Simulation summary

At the r2SCAN+rVV10 level, NiB4 (R-3m, no. 166) shows a bulk modulus of 260 GPa.

According to RPBE, the (10-1) surface of NbMn2P12 (C2/c) has an adsorption energy of N by RPBE of 0.81 eV.

According to r2SCANh, wurtzite GaN (P63mc) has a formation energy of -0.7 eV/atom. Experiment gives it a formation enthalpy of -37.7 kcal/mol (standard heat of formation extracted from N2 equilibrium pressure curve, equilibrium N2 pressure).

According to G0W0 with spin-orbit coupling, ordered Mg0.5Hg0.5Te (R3m, no. 160) has a calculated band gap of 0.9 eV.

According to DFT-r2SCAN, a (0 0 1)-oriented BaPdP2O7 surface (P-1, no. 2) has a surface energy of 0.1 J/m2.

At the a fit to the RPA's screening (on r2SCAN's bands) level, pyrite-type MgTe2 shows an inverse range of the screening of 1.17 Å⁻¹.

At the DFT-PBEsol level, a (1 3 1)-oriented CaNiGe2 surface (Cmcm, no. 63) (spin-paired calculation) shows a work function of 4.0 eV.

According to r2SCAN+rVV10, the (01-15) surface of KV2Te3 (R-3m) has a work function of 3.7 eV.